La4PNSe2 in P2/m | r2SCAN+rVV10 | states at the Fermi level per eV per atom of its element (La 5d) 0.57 | states at the Fermi level per eV per atom of its element (La 4f) 0.083 | states at the Fermi level per eV per atom of its element (P 3p) 0.068 | states at the Fermi level per eV per atom of its element (N 2p) 0.042 | states at the Fermi level per eV per atom of its element (Se 4p) 0.066